Computed values

HSE06 (partly with r2SCAN force constants) + T-matrix and Boltzmann transport gives a H interstitial defect (H$_{i}$) in beta-Ga$_{2}$O$_{3}$ (space group C2/m) (N$_{defect}$ = 1e20 cm^-3, charge state +1, free-carrier scattering omitted) (remark: the same calculation in r2SCAN missed its lab check on dopants that give free carriers; the defect's scattering is probably a little low) a ⟨τ$_{ph}$-def⁻¹⟩ at 1.5 THz of 0.33 ns⁻¹, a ⟨τ$_{ph}$-def⁻¹⟩ at 2 THz of 1.4 ns⁻¹, a ⟨τ$_{ph}$-def⁻¹⟩ at 3 THz of 6.0 ns⁻¹, a ⟨τ$_{ph}$-def⁻¹⟩ at 4 THz of 38 ns⁻¹ and a ⟨τ$_{ph}$-def⁻¹⟩ at 6 THz of 44 ns⁻¹.
PBEsol (partly with r2SCAN force constants) + T-matrix and Boltzmann transport gives substitutional O (O$_{C}$) in cubic C (space group Fd$\bar{3}$m) (N$_{defect}$ = 1e20 cm^-3, charge state +2, free-carrier scattering omitted) (remark: the same calculation in r2SCAN missed its lab check on dopants that give free carriers; from a small supercell, whose images affect the defect strongly) a ⟨τ$_{ph}$-def⁻¹⟩ at 4 THz of 2.1 ns⁻¹, a ⟨τ$_{ph}$-def⁻¹⟩ at 6 THz of 26 ns⁻¹, a ⟨τ$_{ph}$-def⁻¹⟩ at 8 THz of 640 ns⁻¹, a ⟨τ$_{ph}$-def⁻¹⟩ at 12 THz of 45 ns⁻¹, a ⟨τ$_{ph}$-def⁻¹⟩ at 16 THz of 76 ns⁻¹ and a ⟨τ$_{ph}$-def⁻¹⟩ at 24 THz of 70 ns⁻¹.
r2SCAN + T-matrix and Boltzmann transport gives Pd substituting for Ga (Pd$_{Ga}$) in GaAs (N$_{defect}$ = 1e20 cm^-3, charge state -1, free-carrier scattering omitted) (remark: this method missed its lab check on dopants that give free carriers; the defect's scattering is probably a little low; rough, as its electronic state depends on the k-points; rough, as an atom is too loosely held to be harmonic; sensitive to a small gap between the defect's levels) a ⟨τ$_{ph}$-def⁻¹⟩ at 0.5 THz of 0.17 ns⁻¹, a ⟨τ$_{ph}$-def⁻¹⟩ at 1 THz of 110 ns⁻¹, a ⟨τ$_{ph}$-def⁻¹⟩ at 1.5 THz of 48 ns⁻¹, a ⟨τ$_{ph}$-def⁻¹⟩ at 2 THz of 76 ns⁻¹, a ⟨τ$_{ph}$-def⁻¹⟩ at 3 THz of 56 ns⁻¹ and a ⟨τ$_{ph}$-def⁻¹⟩ at 4 THz of 15 ns⁻¹.
PBEsol (partly with r2SCAN force constants) + T-matrix and Boltzmann transport predicts that Pb substituting for Si (Pb$_{Si}$) in 4H-SiC (space group P6$_{3}$mc) (polytype 4H, site Si_h, charge state 0, N$_{def}$ = 1E20 cm^-3) (remark: the same calculation in r2SCAN missed its lab check; from a small supercell, whose images affect the defect strongly) has a ⟨τ$_{ph}$-def⁻¹⟩ at 2 THz of 9.0 ns⁻¹, a ⟨τ$_{ph}$-def⁻¹⟩ at 3 THz of 560 ns⁻¹, a ⟨τ$_{ph}$-def⁻¹⟩ at 4 THz of 240 ns⁻¹, a ⟨τ$_{ph}$-def⁻¹⟩ at 6 THz of 62 ns⁻¹, a ⟨τ$_{ph}$-def⁻¹⟩ at 8 THz of 65 ns⁻¹ and a ⟨τ$_{ph}$-def⁻¹⟩ at 12 THz of 70 ns⁻¹.
PBEsol (partly with r2SCAN force constants) + T-matrix and Boltzmann transport gives Na substituting for Zn (Na$_{Zn}$) in ZnO (N$_{defect}$ = 1e20 cm^-3, charge state -1, free-carrier scattering omitted) (remark: the same calculation in r2SCAN missed its lab check on dopants that give free carriers; the defect's scattering is probably a little low; the longest shear waves are probably too slow) a ⟨τ$_{ph}$-def⁻¹⟩ at 0.5 THz of 0.037 ns⁻¹ and a ⟨τ$_{ph}$-def⁻¹⟩ at 1 THz of 0.44 ns⁻¹.
HSE06 (partly with r2SCAN force constants) + T-matrix and Boltzmann transport predicts that V_O in MgO (N$_{defect}$ = 1e20 cm^-3, charge state +2, free-carrier scattering omitted) (remark: the same calculation in r2SCAN missed its lab check on dopants that give free carriers; the defect's scattering is probably a little low; a lower structure may have been missed; this charge state may not be the stable one) has a ⟨τ$_{ph}$-def⁻¹⟩ at 2 THz of 1.4 ns⁻¹, a ⟨τ$_{ph}$-def⁻¹⟩ at 3 THz of 6.3 ns⁻¹, a ⟨τ$_{ph}$-def⁻¹⟩ at 4 THz of 15 ns⁻¹, a ⟨τ$_{ph}$-def⁻¹⟩ at 6 THz of 49 ns⁻¹, a ⟨τ$_{ph}$-def⁻¹⟩ at 8 THz of 160 ns⁻¹ and a ⟨τ$_{ph}$-def⁻¹⟩ at 12 THz of 170 ns⁻¹.
HSE06 (partly with r2SCAN force constants) + T-matrix and Boltzmann transport gives As substituting for N (As$_{N}$) in AlN (uncharged defects, concentration 1×10^20 cm^-3) (remark: the same calculation in r2SCAN missed its lab check) a ⟨τ$_{ph}$-def⁻¹⟩ at 2 THz of 1.6 ns⁻¹, a ⟨τ$_{ph}$-def⁻¹⟩ at 3 THz of 23 ns⁻¹, a ⟨τ$_{ph}$-def⁻¹⟩ at 4 THz of 390 ns⁻¹, a ⟨τ$_{ph}$-def⁻¹⟩ at 6 THz of 97 ns⁻¹, a ⟨τ$_{ph}$-def⁻¹⟩ at 8 THz of 110 ns⁻¹ and a ⟨τ$_{ph}$-def⁻¹⟩ at 12 THz of 120 ns⁻¹.
PBEsol (partly with r2SCAN force constants) + T-matrix and Boltzmann transport gives substitutional Sn (Sn$_{Si}$) in Si (uncharged defects, concentration 1×10^20 cm^-3) (remark: the same calculation in r2SCAN missed its lab check) a ⟨τ$_{ph}$-def⁻¹⟩ at 1 THz of 0.47 ns⁻¹, a ⟨τ$_{ph}$-def⁻¹⟩ at 1.5 THz of 4.3 ns⁻¹, a ⟨τ$_{ph}$-def⁻¹⟩ at 2 THz of 54 ns⁻¹, a ⟨τ$_{ph}$-def⁻¹⟩ at 3 THz of 76 ns⁻¹, a ⟨τ$_{ph}$-def⁻¹⟩ at 4 THz of 59 ns⁻¹ and a ⟨τ$_{ph}$-def⁻¹⟩ at 6 THz of 64 ns⁻¹.
PBEsol (partly with r2SCAN force constants) + T-matrix and Boltzmann transport gives an O interstitial defect (O$_{i}$) in cubic BN (space group F$\bar{4}$3m) (net charge +1, 1 unpaired e⁻, 1E20 defects/cc, free-carrier scattering omitted) (remark: the same calculation in r2SCAN missed its lab check on dopants that give free carriers; the defect's scattering is probably a little low; leaves out scattering by the defect's spin or reorientation; from a small supercell, whose images affect the defect strongly) a ⟨τ$_{ph}$-def⁻¹⟩ at 3 THz of 0.15 ns⁻¹, a ⟨τ$_{ph}$-def⁻¹⟩ at 4 THz of 0.54 ns⁻¹, a ⟨τ$_{ph}$-def⁻¹⟩ at 6 THz of 3.7 ns⁻¹, a ⟨τ$_{ph}$-def⁻¹⟩ at 8 THz of 23 ns⁻¹, a ⟨τ$_{ph}$-def⁻¹⟩ at 12 THz of 130 ns⁻¹ and a ⟨τ$_{ph}$-def⁻¹⟩ at 16 THz of 110 ns⁻¹.
PBEsol (partly with r2SCAN force constants) + T-matrix and Boltzmann transport gives B substituting for Be (B$_{Be}$) in wurtzite BeO (N$_{defect}$ = 1e20 cm^-3, charge state +1, free-carrier scattering omitted) (remark: the same calculation in r2SCAN missed its lab check on dopants that give free carriers; the defect's scattering is probably a little low) a ⟨τ$_{ph}$-def⁻¹⟩ at 3 THz of 0.044 ns⁻¹, a ⟨τ$_{ph}$-def⁻¹⟩ at 4 THz of 0.18 ns⁻¹, a ⟨τ$_{ph}$-def⁻¹⟩ at 6 THz of 1.4 ns⁻¹, a ⟨τ$_{ph}$-def⁻¹⟩ at 8 THz of 6.3 ns⁻¹, a ⟨τ$_{ph}$-def⁻¹⟩ at 12 THz of 44 ns⁻¹ and a ⟨τ$_{ph}$-def⁻¹⟩ at 16 THz of 88 ns⁻¹.
HSE06 (partly with r2SCAN force constants) + T-matrix and Boltzmann transport gives C substituting for Al (C$_{Al}$) in α-Al$_{2}$O$_{3}$ (space group R$\bar{3}$c) (q = 0, 1 unpaired e⁻, off-site C, n$_{def}$ = 1 × 10²⁰ cm⁻³) (remark: the same calculation in r2SCAN missed its lab check; leaves out scattering by the defect's spin or reorientation) a ⟨τ$_{ph}$-def⁻¹⟩ at 2 THz of 0.57 ns⁻¹, a ⟨τ$_{ph}$-def⁻¹⟩ at 3 THz of 2.9 ns⁻¹, a ⟨τ$_{ph}$-def⁻¹⟩ at 4 THz of 11 ns⁻¹, a ⟨τ$_{ph}$-def⁻¹⟩ at 6 THz of 95 ns⁻¹, a ⟨τ$_{ph}$-def⁻¹⟩ at 8 THz of 140 ns⁻¹ and a ⟨τ$_{ph}$-def⁻¹⟩ at 12 THz of 180 ns⁻¹.
r2SCAN + T-matrix and Boltzmann transport predicts that Fe on Si's site in beta-Si3N4 (space group P63/m) (charge -1, 5 unpaired electrons, no free-carrier scattering, 1e20 defects/cm³) (remark: this method missed its lab check on dopants that give free carriers; the defect's scattering is probably a little low; leaves out scattering by the defect's spin or reorientation; this method makes the pure crystal's conductivity far too high) has a ⟨τ$_{ph}$-def⁻¹⟩ at 2 THz of 0.72 ns⁻¹, a ⟨τ$_{ph}$-def⁻¹⟩ at 3 THz of 11 ns⁻¹, a ⟨τ$_{ph}$-def⁻¹⟩ at 4 THz of 30 ns⁻¹, a ⟨τ$_{ph}$-def⁻¹⟩ at 6 THz of 200 ns⁻¹, a ⟨τ$_{ph}$-def⁻¹⟩ at 8 THz of 150 ns⁻¹ and a ⟨τ$_{ph}$-def⁻¹⟩ at 12 THz of 120 ns⁻¹.